Q: What does DFT-HSE06 give for an O vacancy with 2 added H atoms near the amorphous Al<sub>2</sub>O<sub>3</sub>/bixbyite In<sub>2</sub>O<sub>3</sub>(001) interface (in bixbyite In<sub>2</sub>O<sub>3</sub>, 0.0 Å from interface 1) (remark: one site in one model; the passivant doesn't stay bonded at the defect; a nearby site is lower; a lower state of another sort isn't counted; its depth differs with its charge; not checked against measurements)?
A: The binding energy (positive if bound) relative to 2 separate atoms of interstitial H 7.3 Å into the bixbyite In2O3 (Fermi level at the VBM of bixbyite In2O3) is -1.35 eV and the binding energy (positive if bound) relative to 2 separate atoms of interstitial H 7.3 Å into the bixbyite In2O3 (Fermi level at mid-gap of bixbyite In2O3) is -1.35 eV.